Calculated properties

Within PBEsol ΔSCF on r2SCAN+rVV10 geometries, an N atom (bonded to 3 Al of the surface) of reacted NO (split into N (on Al) and O (on Al)) on bare Al(111) (coverage 0.91 per nm²) (remark: its lab check passed, but had no case like this; other products may be lower) is found to have a binding energy of the N 1s photoemission line (zero at the Fermi level, calibrated using one measured line) of 395.83 eV.

The solute Bi on the (111) surface of Cu (Fm-3m) (unreconstructed, with the A step (close-packed, with a square microfacet), on the vicinal (557) surface with terraces 12.4 Å wide, one Bi per 7.6 Å of step) was studied in RPBE on rescaled PBEsol geometries (remark: the same calculation in r2SCAN+rVV10 missed its lab check), where its energetic preference for the best step site over the best terrace site (positive for accumulation at steps) equals 0.41 eV, its change in step formation energy per unit length when Bi moves from a terrace site to a step site equals -52 meV/Å, its log10 enrichment factor of the preferred step site over the preferred terrace site from dilute-limit Boltzmann statistics at 25 °C equals 6.9, its log10 enrichment factor of the preferred step site over the preferred terrace site from dilute-limit Boltzmann statistics at 200 °C equals 4.3 and its log10 enrichment factor of the preferred step site over the preferred terrace site from dilute-limit Boltzmann statistics at 400 °C equals 3.1.

SiH$_{2}$Cl$_{2}$* → SiH$_{2}$Cl* + Cl* over Si-terminated NbSi$_{2}$(10-12) in the presence of 7.8 CH$_{3}$ per nm² (1.53 nm² cell) was studied in harmonic transition-state theory on r2SCAN+rVV10//rev-vdW-DF2 (remark: the same calculation in rev-vdW-DF2 missed its lab check on clean surfaces' barriers; the surface itself rearranges; the layer rearranges into a higher form than its reference, and a lower one may exist; may include a further rebuilding of the surface), where its lg(k$_{rev}$/s⁻¹) at 300 °C, site-normalised, unit coverages equals 0.9.

Within a mean-field microkinetic model on optB88-vdW//rev-vdW-DF2 (worse than guessing on published processes), thermal ALD of TiSi on Si-terminated TiSi(210) (axes b < c < a) from TiCpCl3, then SiHCl3, then H2 (doses: 10 Pa for 2 s then 100 Pa for 10 s then 100 Pa for 10 s, with 5 s purges) (remark: this model missed its lab check; the model has no sink for the precursor's carbon, so any that stays limits growth; some by-products' volatility is assumed; no growth of TiSi, with solid TiCl3 favoured; that may be false, as this functional puts deposition too far uphill) is found to have a net growth per cycle (GPC) of Si at 100 °C of 0.00 atoms/nm² and a net growth per cycle (GPC) of Ti at 100 °C of 0.00 atoms/nm².

Within DFT-r2SCAN, O-deficient site (V_O) with added F close to the a-La$_{2}$O$_{3}$/a-SiO$_{2}$ interface (1.8 Å into the amorphous La2O3 from interface 1) (remark: one site in one model; the defect moves or rebonds away from this site; a lower structure may be missing; includes a wider rearrangement of the stack; an unsure charge correction; not checked against measurements) is found to have a binding energy of F relative to interstitial F at 5.2 Å into the amorphous La$_{2}$O$_{3}$, positive for bound, E$_{F}$ at the a-La$_{2}$O$_{3}$ VBM of 1.48 eV.

An Al atom (bonded to 1 O at 1.86 Å and 7 Ti at 2.79 to 3.07 Å; bonded to the added O; in the electrode's outer plane) at interstitial O (1.9 Å into the monoclinic HfO2(001) from the electrode's outer plane) in a stack of monoclinic HfO$_{2}$(001) sandwiched between Ti$_{3}$AlC(001) electrodes was studied in PBEsol ΔSCF on r2SCAN geometries (remark: atoms' shifts narrowly missed their lab check; one small model of the interface; the stack's own moments are left out; the frozen core made Al's shifts 12% off in test molecules), where its Al 2p binding energy shift with respect to the same atom without the defect equals 0.55 eV, its Al 2p ΔBE, initial-state part (with defect minus without, same atom) equals 0.31 eV and its final-state contribution to the Al 2p core-level shift relative to the same atom without the defect equals 0.24 eV.

the reaction CuI* + H* → Cu* + HI* on Al/Cu-terminated θ-CuAl2(101) was studied in harmonic transition-state theory on RPBE//rev-vdW-DF2 (remark: only an estimate, as no saddle converged), where its log10(k$_{f}$/s⁻¹) at 200 °C, per site at unit coverages equals -3.7, its log10(k$_{f}$/s⁻¹) at 300 °C, per site at unit coverages equals -0.8, its log10(k$_{f}$/s⁻¹) at 400 °C, per site at unit coverages equals 1.2 and its lg(k$_{rev}$/s⁻¹) at 300 °C, site-normalised, unit coverages equals 11.2.

*SiHBr$_{2}$ → *SiHBr + *Br on Mo$_{5}$Si$_{3}$(110) (Si-terminated) was studied in harmonic transition-state theory on rev-vdW-DF2 (remark: this method missed its lab check on barriers), where its log10 k$_{f}$(200 °C) in s⁻¹ equals 4.6, its log10 k$_{f}$(300 °C) in s⁻¹ equals 6.1, its log10 k$_{f}$(400 °C) in s⁻¹ equals 7.1 and its lg(k$_{rev}$/s⁻¹) at 300 °C, site-normalised, unit coverages equals 2.5.

Within r2SCAN+rVV10, AlN(0001) (0.75 ML OH and 0.25 ML H$_{2}$O filling the Al top sites) + 4.0 HCl adsorbed per nm² (1.00 nm² cell) (remark: a rebuilt layer, which a real surface needn't reach; the polar slab has an unscreened field; the starting surface has a lower form) is found to have an initial-state mean Bader charge of the surface nitrogen atoms that go on to bond 1 added H of -2.49 e, a mean net atomic charge (Bader) after modification, surface N with 1 added H neighbours of -2.08 e, an average backbond length to Al before the modification for surface N bound to 1 of the added H (intact backbonds only) of 1.885 Å and an average backbond length to Al after the modification for surface N bound to 1 of the added H (intact backbonds only) of 1.883 Å.

Within DFT-r2SCAN, an O vacancy occupied by a single H atom in amorphous Al-Sn-Zn-O (Al:Sn:Zn = 1:2:4) (charge -1, with H bonded to Zn at 1.64 Å, Zn at 1.77 Å, and 2.75 Å from the nearest O) (remark: a learned potential made the glass; this method's wavenumbers just missed their lab check) is found to have a wavenumber of the stiffest harmonic H mode of 1621 1/cm and a Bader charge of the hydrogen atom of -0.46 e.

gaseous CuO (name: copper monoxide) was studied in binary-encounter-Bethe (BEB) theory on G0W0 levels//ωB97X-D3(BJ) (remark: not checked against measurements), where its maximum total electron-impact ionization cross section equals 5.74 Å² and its energy of the electron-impact ionisation cross-section maximum equals 118 eV.

Within HSE06 ΔSCF on r2SCAN+rVV10 geometries, a C atom (in C5HF6O2; bonded to O and 2 C; one of 2 alike) of reacted hexafluoroacetylacetone (enol) (split into C5HF6O2 (on Ti) and H (on O)) on bare anatase-phase TiO$_{2}$ (101) substrate (coverage 0.86 per nm²) (remark: not checked against measurements; other products may be lower; less sure, as electrons probably drifted into a level that the hole pulls down) is found to have a core-level C 1s binding-energy shift (relative to C bonded to O and 2 C in gaseous Hhfac, a mean over 2 such atoms) of -1.44 eV.

The reaction O-H* + ZrCp(NMe2)3 → O-Zr(C5H5)(NMe2)2* + HNMe2 (first ligand exchange) on 2×1-reconstructed Ge(100) with OH and H sharing each dimer and no alternation of the OH side along the row (1.28 nm² cell) was studied in rev-vdW-DF2//r2SCAN+rVV10 (remark: not checked against measurements), where its E$_{ads}$ before reaction (negative = bound) equals -0.98 eV, its E$_{rxn}$ (separated products vs. separated reactants) equals -1.39 eV, its energy change from the separated reactants to the separated products, at the energetically preferred site found equals -1.53 eV, its pre-desorption reaction energy, from separated reactants to adsorbed products equals -2.06 eV and its energy cost of desorbing the gaseous product from the surface equals 0.67 eV.

Within optB88-vdW//rev-vdW-DF2, the reaction Rh(CH$_{2}$CHCH$_{2}$)(CO)$_{2}$* → Rh(CH$_{2}$CHCH$_{2}$)(CO)* + CO* on the Al/Rh termination of RhAl(110) precovered by Al(CH$_{3}$) at 4.0 per nm² (1.01 nm² cell) (remark: the same calculation in rev-vdW-DF2 missed its lab check on clean surfaces' barriers) is found to have an E$_{TS}$ − E(separately adsorbed products) of 0.89 eV, a saddle-point energy with respect to the gaseous reactant of -2.46 eV and a change in apparent activation energy relative to the clean surface, both measured from the gas phase of 0.17 eV.

Within DFT-r2SCAN, an O atom (bonded to 2 Ga and 1 Zn; 3.21 Å from the defect) at interstitial H (charge +1; as a hydroxyl; nearest metals Ga at 2.3 Å, In at 2.8 Å, Ga at 3.0 Å, Zn at 3.1 Å and Ga at 3.2 Å) in amorphous In-Ga-Zn oxide (In:Ga:Zn = 1:4:1) (remark: such values missed their lab check; a learned potential made the glass; includes a lasting rearrangement of the glass) is found to have a nuclear quadrupole coupling constant C_Q of ¹⁷O of 5.96 MHz and an asymmetry parameter of the nuclear quadrupole interaction of 0.56.

monoclinic (P21/c) Hf0.5Zr0.5O2 with Sc on 3.12% of the cation sites and H on 1.56% of the anion sites (stress-free, one quasi-random Zr16Hf15ScO63H cell) was studied in r2SCAN+rVV10 (remark: not checked against measurements), where its one third of the trace of the optical dielectric tensor equals 4.74.

Within r2SCAN with a full core hole, an O atom (neighbours Ga at 1.90 Å (which has 4 O), Ga at 1.91 Å (4 O), Ga at 1.92 Å (4 O)) in a-GaZnO (Ga:Zn = 2:1) (defect-free, quenched sample 7, 1 eV broadening, energy scale calibrated to ZnO's measured peak) (remark: such values missed their lab check; a learned potential made the glass) is found to have an O K-edge absorption onset at a cross section of 0.25 Mb of 533.16 eV, a center of gravity of the O K-edge absorption from 528 to 548 eV of 538.43 eV and an O K-edge NEXAFS peak energy (sole peak) of 534.7 eV.

a regular O atom (as a self-trapping site) near the interface of amorphous HfO2 on amorphous InGaZn4O7 (3.7 Å into the amorphous HfO2 from interface 1, at a site bonded to 2 Hf) was studied in TASK (remark: one site in one model; the same calculation in HSE06 missed its lab check), where its effective correlation energy U for defect charge q = +1 equals 0.06 eV.

OH⁻-induced Ga–O cleavage of the anionic gallium silicate cluster model [Ga(OH)$_{3}$-OSi(OH)$_{3}$]⁻ in water (3 further explicit waters, etchant at 1 mol/L, hydrolysis) was studied in ωB97M-V/SMD//B3LYP-D4 (remark: this method missed its lab check; the change with temperature is unreliable; continuum solvation is poor at so high a charge; the metal has fewer neighbors than in many solids, so may react far more easily than its film; the metal may hold too few waters; ωB97M-V's barriers on metals are below measured ones; forms with a further bridge, which can be much lower, were left out), where its Gibbs free energy barrier at 80 °C (largest rise from the reactants or any preceding minimum) equals 36.6 kJ/mol and its base-10 logarithm of the per-bond Eyring rate in s⁻¹ at 80 °C and an etchant concentration of 1 mol L⁻¹ equals 7.4.

Sn on Ga's site next to a vacancy of Ga in beta-Ga2O3 (C2/m) (charge 0, spin 1, on the Ga site with 4 O at a mean 1.84 Å and the Ga site with 4 O at a mean 1.84 Å, about C2h symmetry, nucleus: Ga with 6 O at 1.92 to 2.08 Å, 1.98 Å from the atom with the most spin, mean of 4 alike) was studied in DFT-HSE06, where its C$_{Q}$(⁶⁹Ga) equals 12.4 MHz, its nuclear quadrupole coupling asymmetry η equals 0.20, its Voronoi spin population of the atom equals -0.007 electrons, its s-orbital spin population in the atom's PAW sphere equals -0.005 electrons, its integrated p spin density inside the atomic PAW sphere equals -0.007 electrons and its d-projected spin magnetization within the atom's PAW sphere equals 0.001 electrons.

Within PBEsol on HSE06 geometries, Mn on Si's site in zinc-blende SiGe (F-43m) (an ordered alloy, charge +1, spin 1, about Td symmetry, nucleus: Mn with 4 Ge at 2.51 Å, part of the defect and with the most spin) (remark: not checked against measurements; may be spin-contaminated) is found to have a ⁵⁵Mn quadrupole coupling constant C$_{Q}$ of 0.00 MHz.

2H-MoSe2 (P63/mmc) with V on 4.17% of the Mo sites (6.7×10²⁰ cm⁻³) (bulk layered crystal, periodic array of neutral dopants, at the undoped r2SCAN+rVV10 lattice, no spin-orbit coupling) was studied in r2SCAN on r2SCAN+rVV10 geometries (remark: the same calculation in HSE06 missed its lab check; the sampled k-points may miss some valleys), where its hole Drude effective mass equals 1.10 m0 and its bare plasma frequency ω$_{p}$ equals 0.919 eV.

Within RPBE//r2SCAN+rVV10, the etch step *CoF + *F → CoF2(g) (the Co is an adatom, and takes F from the terrace) on Co(0001) with 1.2 F per nm² on its terrace (0.84 nm² cell) (remark: not checked against measurements) is found to have a reaction barrier with respect to the path's starting point of 0.40 eV.

wurtzite GaN with 25% Zn and 25% Ge on the cation sublattice (stress-free, one quasi-random Ga24Zn12Ge12N48 cell, uniform polarization reversal through the layered hexagonal structure) was studied in r2SCAN+rVV10, where its mean anion shift relative to the cation sublattice equals 1.288 Å and its effective charge per anion over the polarisation reversal path equals -2.96 e.